First-principles data

With DFT-PBEsol, we obtain for W6AlSi (space group Pm-3) a resistivity at 300 K of 19.7 μΩ cm. Calculations on In2ZrCl6 (space group P-3m1) with rVV10 yield a hole mass (harmonic mean over directions) of 0.818 m_e, a shear modulus (Hill average) of 5.00 GPa, a Young's modulus (Hill average) of 13.93 GPa, an elastic constant C11 of 40.85 GPa and an elastic constant C12 of 16.95 GPa.